{"compound": "IrNi", "space_group": "Pm-3m", "method": "HSE", "atomic volume [Å^3/atom]": 12.1}